Computed values

When the CdTe(110)/RuO2 interface is calculated with r²SCAN with HSE06 band edges (remark: this method failed a lab check: a barrier's change between two contacts on one III–V crystal; this method failed a lab check: a barrier's change between two nitrides or other such compounds on Si or Ge), the n-type barrier height is 0.51 eV and the p-type barrier height is 0.73 eV.

We ran HSE06 + spin-orbit coupling on the junction between Si0.4375Ge0.5625 and Si0.96875Ge0.03125, (001) orientation, at the in-plane lattice constant of Si and found that its CBM of the second layer relative to the first layer is -0.189 eV, its VBM of the first layer relative to the second layer is 0.553 eV, its calculated Eg(first layer) is 0.733 eV and its calculated Eg(second layer) is 1.097 eV.